Simulation summary

With PBEsol ΔSCF on r2SCAN+rVV10 geometries, we obtain for a Cl atom (in Cl4Hf; bonded to Hf; accepting an H bond from N; one of 3 alike) of reacted HfCl4 (turned into Cl4FHf (with F from the slab, on F and Ga)) on GaN(10-10), with one F on each top Ga and one H on each top N (1.01 nm⁻² coverage) (remark: not checked against measurements; other products may be lower) a core-level Cl 2p3/2 binding-energy shift (relative to Cl bonded to Hf in gaseous HfCl4) of -1.89 eV.
Calculations on a Cl atom (bonded to Zr; accepting an H bond from O; one of 4 alike) of intact adsorbed ZrCl4 on hydroxyl-covered MgO(111) bearing 13.1 bridge-bonded OH per nm² (1.09 nm⁻² coverage) with r2SCAN ΔSCF on r2SCAN+rVV10 geometries (remark: not checked against measurements) yield a core-level Cl 2p3/2 binding-energy shift (relative to Cl bonded to Zr in gaseous ZrCl4) of -5.35 eV, an initial-state part of the Cl 2p3/2 shift (relative to Cl bonded to Zr in gaseous ZrCl4) of -4.45 eV and a final-state (screening) part of the Cl 2p3/2 shift (relative to Cl bonded to Zr in gaseous ZrCl4) of -0.90 eV.
With PBEsol ΔSCF on r2SCAN+rVV10 geometries, we obtain for a Cl atom (bonded to W, and to Al of the surface; one of 4 alike) of intact adsorbed WCl5 on bare (111)-oriented aluminum surface (0.91 nm⁻² coverage) (remark: not checked against measurements; may be in another magnetic state) a core-level Cl 2p3/2 binding-energy shift (relative to Cl bonded to H in gaseous HCl, after adding the adsorbate-free surface's work function) of -4.68 eV.
Calculations on a Cl atom (bonded to Hf; one of 2 alike) of intact adsorbed HfCl4 on aminated (001) surface of monoclinic HfO$_2$ with 3.8 bridging NH$_2$ and 3.8 bridging OH groups per nm² (0.95 nm⁻² coverage) with HSE06 ΔSCF on r2SCAN+rVV10 geometries (remark: not checked against measurements; the surface is metastable, as it has a lower form) yield a core-level Cl 2p3/2 binding-energy shift (relative to Cl bonded to Hf in gaseous HfCl4) of -3.00 eV.
With r2SCAN ΔSCF on r2SCAN+rVV10 geometries, we obtain for a Cl atom (in Cl3Si; bonded to Si; Cl-Si 2.07 Å; one of 2 alike) of the adsorbed product of the step Si2Cl6 → SiCl3* + SiCl3* (SiCl3 = trichlorosilyl) on bare AlN(10-10) (coverage 1.08 per nm²) (remark: not checked against measurements; the product may have lower forms) a core-level Cl 2p3/2 binding-energy shift (relative to Cl bonded to Si in gaseous Si2Cl6) of -2.19 eV, an initial-state part of the Cl 2p3/2 shift (relative to Cl bonded to Si in gaseous Si2Cl6) of -0.96 eV and a final-state (screening) part of the Cl 2p3/2 shift (relative to Cl bonded to Si in gaseous Si2Cl6) of -1.23 eV.
With r2SCAN ΔSCF on r2SCAN+rVV10 geometries, we obtain for a Cl atom (in Cl3Nb; bonded to Nb, and to Si of the surface; one of 2 alike) of reacted NbCl5 (split into Cl3Nb (on Co and Si) and 2 × Cl (on Si)) on (111)-oriented CoSi$_2$ with a bare surface ending in the atomic planes Si, Co, Si (0.91 nm⁻² coverage) (remark: not checked against measurements; other products may be lower) a core-level Cl 2p3/2 binding-energy shift (relative to Cl bonded to Nb in gaseous NbCl5, a mean over 5 such atoms, after adding the adsorbate-free surface's work function) of -2.05 eV, an initial-state part of the Cl 2p3/2 shift (relative to Cl bonded to Nb in gaseous NbCl5, a mean over 5 such atoms, after adding the adsorbate-free surface's work function) of 0.23 eV and a final-state (screening) part of the Cl 2p3/2 shift (relative to Cl bonded to Nb in gaseous NbCl5, a mean over 5 such atoms, after adding the adsorbate-free surface's work function) of -2.28 eV.
Calculations on a Cl atom (bonded to Si, and to Al of the surface) of intact adsorbed SiHCl3 on amorphous Al2O3 with 7.2 F per nm² (coverage 0.90 per nm²) with r2SCAN ΔSCF on r2SCAN+rVV10 geometries (remark: not checked against measurements; one small patch, and a learned potential made the glass; the surface is metastable, as it has a lower form; at best metastable, as a reacted form is lower) yield a core-level Cl 2p3/2 binding-energy shift (relative to Cl bonded to Si in gaseous SiHCl3) of 0.42 eV, an initial-state part of the Cl 2p3/2 shift (relative to Cl bonded to Si in gaseous SiHCl3) of 1.46 eV and a final-state (screening) part of the Cl 2p3/2 shift (relative to Cl bonded to Si in gaseous SiHCl3) of -1.04 eV.
Calculations on a Cl atom (bonded to Mo; one of 2 alike) of intact adsorbed MoOCl4 on bare anatase TiO2(101) (coverage 0.86 per nm²) with HSE06 ΔSCF on r2SCAN+rVV10 geometries (remark: not checked against measurements; partly dissociated, with a bond stretched by over 18%; at best metastable, as a reacted form is lower; less sure, as electrons probably drifted into a level that the hole pulls down) yield a core-level Cl 2p3/2 binding-energy shift (relative to Cl bonded to Mo in gaseous MoOCl4) of -1.73 eV.
With PBEsol ΔSCF on r2SCAN+rVV10 geometries, we obtain for a Cl atom (bonded to Ge) of intact adsorbed GeCl4 on bare (111)-oriented iridium surface (0.98 nm⁻² coverage) (remark: not checked against measurements; partly dissociated, with a bond stretched by over 18%; at best metastable, as a reacted form is lower; a charge-transfer final state, so the main line may lie higher) a core-level Cl 2p3/2 binding-energy shift (relative to Cl bonded to Ge in gaseous GeCl4, after adding the adsorbate-free surface's work function) of -2.72 eV.
With PBEsol ΔSCF on r2SCAN+rVV10 geometries, we obtain for a Cl atom (bonded to In of the surface; accepting an H bond from O) of reacted HCl (split into Cl (on In) and H (on O)) on bixbyite-phase In$_2$O$_3$(111) after hydroxylation, with 3.4 OH/nm² in bridging positions (0.56 nm⁻² coverage) (remark: not checked against measurements; other products may be lower) a core-level Cl 2p3/2 binding-energy shift (relative to Cl bonded to H in gaseous HCl) of -4.52 eV.
With r2SCAN ΔSCF on r2SCAN+rVV10 geometries, we obtain for a Cl atom (bonded to Si) of intact adsorbed SiH3Cl on bare (110)-oriented molybdenum surface (0.89 nm⁻² coverage) (remark: not checked against measurements; at best metastable, as a reacted form is lower) a core-level Cl 2p3/2 binding-energy shift (relative to Cl bonded to Si in gaseous SiH3Cl, after adding the adsorbate-free surface's work function) of -2.28 eV, an initial-state part of the Cl 2p3/2 shift (relative to Cl bonded to Si in gaseous SiH3Cl, after adding the adsorbate-free surface's work function) of 0.15 eV and a final-state (screening) part of the Cl 2p3/2 shift (relative to Cl bonded to Si in gaseous SiH3Cl, after adding the adsorbate-free surface's work function) of -2.43 eV.
Calculations on a Cl atom (bonded to Si, and to Zr of the surface; accepting an H bond from O) of intact adsorbed Si(nPr)Cl3 on hydroxylated monoclinic ZrO$_2$($\bar{1}$11) surface (4.5 bridging OH/nm²) (0.75 nm⁻² coverage) with PBEsol ΔSCF on r2SCAN+rVV10 geometries (remark: not checked against measurements; partly dissociated, with a bond stretched by over 18%; at best metastable, as a reacted form is lower; a bond of the surface opens) yield a core-level Cl 2p3/2 binding-energy shift (relative to Cl bonded to Si in gaseous Si(nPr)Cl3) of -2.48 eV.
With r2SCAN ΔSCF on r2SCAN+rVV10 geometries, we obtain for a Cl atom (bonded to C, and to Cu of the surface) of intact adsorbed CH3Cl on bare (111)-oriented copper surface (1.14 nm⁻² coverage) (remark: not checked against measurements) a core-level Cl 2p3/2 binding-energy shift (relative to Cl bonded to C in gaseous CH3Cl, after adding the adsorbate-free surface's work function) of -1.25 eV, an initial-state part of the Cl 2p3/2 shift (relative to Cl bonded to C in gaseous CH3Cl, after adding the adsorbate-free surface's work function) of 1.66 eV and a final-state (screening) part of the Cl 2p3/2 shift (relative to Cl bonded to C in gaseous CH3Cl, after adding the adsorbate-free surface's work function) of -2.91 eV.
With PBEsol ΔSCF on r2SCAN+rVV10 geometries, we obtain for a Cl atom (in ClMoO2; bonded to Mo) of reacted MoO2Cl2 (split into ClHMoO3 (with OH from the slab, with no bond to the surface) and Cl (on Zn)) on hydroxylated wurtzite ZnO(10$\bar{1}$0) with 3.0 terminal OH, 3.0 bridging OH and 3.0 H$_2$O per nm² (0.75 nm⁻² coverage) (remark: not checked against measurements; other products may be lower) a core-level Cl 2p3/2 binding-energy shift (relative to Cl bonded to Mo in gaseous MoO2Cl2) of -2.16 eV.
Calculations on a Cl atom (in BCl2; bonded to B, and to 2 W of the surface) of the adsorbed product of the step BCl3 → BCl2* + Cl* on bare (110)-oriented tungsten surface (0.88 nm⁻² coverage) with PBEsol ΔSCF on r2SCAN+rVV10 geometries (remark: not checked against measurements; the product may have lower forms) yield a core-level Cl 2p3/2 binding-energy shift (relative to Cl bonded to B in gaseous BCl3, after adding the adsorbate-free surface's work function) of -1.95 eV.
With PBEsol ΔSCF on r2SCAN+rVV10 geometries, we obtain for a Cl atom (bonded to Hf; Cl-Hf 2.31 Å; one of 2 alike) of intact adsorbed HfCl4 on unpassivated diamond (100) 2×1 with symmetric dimers (0.99 nm⁻² coverage) (remark: not checked against measurements; a lower magnetic state wasn't used) a core-level Cl 2p3/2 binding-energy shift (relative to Cl bonded to Hf in gaseous HfCl4) of -1.43 eV.